DFT results

compound & symmetry & system & theory & result \\
\hline
monoclinic W$_{2}$S$_{3}$Se & Pm & free-standing 2D crystal, 2-layer slab & rev-vdW-DF2 & theoretical band gap 1.23 eV \\
Co2ZrSi2 & Fmmm & neutral Zr vacancy, under -1% of biaxial strain in the (110) plane (on the ordered crystal's own axes), 25-atom cell, from the pure elements & PET-OMat-S (machine-learned potential) & formation energy 4.02 eV \\